Calculated properties

[PBEsol+SOC] CaCoNiSi2 [I-4]: net spin moment = 0.03 μB/atom
[DFT-PBEsol] Ru3Si [Fm-3m]: net spin moment = 0.38 μB/atom
[DFT-r2SCAN] hexagonal Sr3MnN3 [P6_3/m, hexagonal], ε_biax = -0.5% in the (0001) plane: net spin moment = 0.20 μB/atom
[DFT (LDA)] Rb3CrSe4 [I-43m]: net spin moment = 0.12 μB/atom
[LDA (VWN)] cubic Ni7Sb [Fm-3m, cubic]: net spin moment = 0.21 μB/atom
[DFT-HSE06] orthorhombic CoFeBi2O8 [Cmmm, orthorhombic]: net spin moment = 0.41 μB/atom
[DFT-PBEsol] monoclinic MnZnF4 [C2/c, monoclinic]: net spin moment = 0.83 μB/atom
[DFT-PBEsol] cubic Ti3PbO [Pm-3m, cubic], at the lattice parameters of Ti3SnO: net spin moment = 0.40 μB/atom